Calculated properties

compound & symmetry & case & functional & remark & result \\
\hline
orthorhombic tridymite (silica) & C222$_1$ & ε$_{biax}$ = +2.4% in the (001) plane & PBE & - & E$_{strain}$ 2.863 meV/atom; average in-plane normal stress (+ tensile, − compressive) 1.558 GPa \\
Cu2InAlO4 & C2/m & +0.5% uniaxial strain along [100] & PBE & - & E$_{strain}$ 0.260 meV/atom; uniaxial stress (tension positive) 1.355 GPa \\
β-lithium nitride & - & (10-10)-plane biaxial strain: +2.25%, cell clamped out of plane & MACE-MPA-0 (machine-learned potential) & - & E$_{strain}$ 4.209 meV/atom; average in-plane normal stress (+ tensile, − compressive) 3.115 GPa \\
monoclinic TaCrP$_8$ & C2 & ε$_{biax}$ = -1% in the (001) plane & PET-OMat-S (machine-learned potential) & - & E$_{strain}$ 3.467 meV/atom; average in-plane normal stress (+ tensile, − compressive) -3.448 GPa \\
cubic Sr$_2$MgReO$_6$ & Fm-3m & under +2.25% shear between [001] and [110] & PET-OMat-S (machine-learned potential) & - & E$_{strain}$ 1.485 meV/atom; σ$_{shear}$ 1.672 GPa \\
SnS & Pnma & -1.6% biaxial strain in the (010) plane & SevenNet-0 (machine-learned potential) & - & E$_{strain}$ 1.378 meV/atom; average in-plane normal stress (+ tensile, − compressive) -0.547 GPa \\
ordered W$_{0.5}$Mo$_{0.5}$S$_2$ & - & 2D sheet, +3% in-plane uniaxial strain perpendicular to the shortest lattice vector & SevenNet-0 (machine-learned potential) & - & E$_{strain}$ 6.692 meV/atom; uniaxial stress (tension positive) 2.455 N/m \\
Ta2NbWC4 & P-6m2 & -3% biaxial strain in the (0001) plane & MACE-MPA-0 (machine-learned potential) & - & E$_{strain}$ 42.18 meV/atom; average in-plane normal stress (+ tensile, − compressive) -21.78 GPa \\
trigonal MgCdZnO$_3$ & P3m1 & uniaxial strain ε = +1.5% along [1-100] & CHGNet 0.3.0 (machine-learned potential) & - & E$_{strain}$ 0.372 meV/atom; uniaxial stress (tension positive) 1.000 GPa \\
monoclinic PbCd$_6$HgSe$_8$ & Pm & (001)-plane biaxial strain: +1.5%, cell clamped out of plane & LDA & - & E$_{strain}$ 4.547 meV/atom; average in-plane normal stress (+ tensile, − compressive) 1.636 GPa \\
monoclinic KAu$_3$S$_2$ & C2/m & ε$_{biax}$ = -1.5% in the (001) plane & PET-MAD-S 1.6+D3(BJ) (machine-learned potential) & doubtful: it relaxed to a cell whose proportions differ from the given one's by over 8% & E$_{strain}$ 1.008 meV/atom; average in-plane normal stress (+ tensile, − compressive) -0.411 GPa \\
bcc iron & - & uniaxial strain ε = +0.75% along [110] & PBEsol & doubtful & E$_{strain}$ 0.347 meV/atom \\
zinc-blende gallium arsenide & F-43m & uniaxial strain ε = -1.5% along [111] & PBE+D3(BJ) & - & E$_{strain}$ 1.958 meV/atom; uniaxial stress (tension positive) -1.851 GPa \\
Al4TeSeS2 & P3m1 & +1% biaxial strain in the (0001) plane & r2SCAN+D3(BJ) & - & E$_{strain}$ 1.822 meV/atom; average in-plane normal stress (+ tensile, − compressive) 1.198 GPa \\
MnCo3 & P4/mmm & -1% biaxial strain in the (001) plane & MACE-MPA-0 (machine-learned potential) & - & E$_{strain}$ 0.853 meV/atom; average in-plane normal stress (+ tensile, − compressive) -1.116 GPa \\
SnGe3O8 & Cmmm & -1.2% uniaxial strain along [010] & rigid-ion Morse (force field) & - & E$_{strain}$ 2.153 meV/atom; uniaxial stress (tension positive) -5.767 GPa \\